Simulation summary

CuFeTi₂O₆ (space group R3), Ga-for-Ti substitution (site 2 of 2), 1 in 8; GGA-PBEsol; total spin moment per cell 21 Bohr magnetons; highest spin moment of any atom 3.618 Bohr magnetons
InGaO₃ (space group Cm), N-for-O substitution (next to 1 Ga and 3 In), 16.7% N; GGA-PBE; total spin moment per cell 1 Bohr magnetons; highest spin moment of any atom 0.424 Bohr magnetons
gold monobromide, S-for-Br substitution in a sheet, 1 in 18; GGA-PBEsol (remark: doubtful); total spin moment per cell 0.420 Bohr magnetons; highest spin moment of any atom 0.118 Bohr magnetons
Sc₂BiO₄Cl (space group P4/mmm), P-for-O substitution, 25% P; GGA-PBE (remark: doubtful: the moment doesn't fit the electron count, so bands are partly filled on this k-mesh); total spin moment per cell 0.502 Bohr magnetons; highest spin moment of any atom 0.138 Bohr magnetons